Mg2Cd3S5 (space group Imm2) / r2SCAN / magnetic moment: 0.00 μB/atom
tetragonal Zr2YTe3 (space group I4/mmm) / r²SCAN+rVV10 / magnetic moment: 0.00 μB/atom
tetragonal Ni2CaH2 (space group I4/mmm) / r2SCAN (remark: the magnetic order is undecided) / magnetic moment: 0.23 μB/atom
monoclinic Ga2Ge3Bi5 (space group Pm) / r²SCAN+rVV10 / magnetic moment: 0.00 μB/atom
monoclinic CuAg3TeS (space group P21/m) / HSE06+D3 / magnetic moment: 0.00 μB/atom
monoclinic Mn3CaGe (space group Cm) / r2SCAN (remark: the magnetic order is undecided) / magnetic moment: 0.00 μB/atom
orthorhombic MoCu3O3 (space group Amm2) / r2SCAN / magnetic moment: 0.00 μB/atom
orthorhombic CoCa2O4 (space group Pnma) / r2SCAN / magnetic moment: 0.00 μB/atom
orthorhombic AlCoMn (space group Cmcm) / r2SCAN / magnetic moment: 0.00 μB/atom
orthorhombic TiPb2O5 (space group Ima2) / r2SCAN / magnetic moment: 0.00 μB/atom
BiAuHfTe4 (space group P-3m1) / r²SCAN+rVV10 / magnetic moment: 0.00 μB/atom
tetragonal TaSc2FeS6 (space group I-4m2) / r²SCAN+rVV10 (remark: the magnetic order is undecided) / magnetic moment: 0.00 μB/atom